1. PtRh (P4/mmm): DFT (LDA) (remark: doubtful: it includes the strain energy of another functional's geometry) energy of mixing from Pt and Rh in the Fm-3m structure -13.24 meV/atom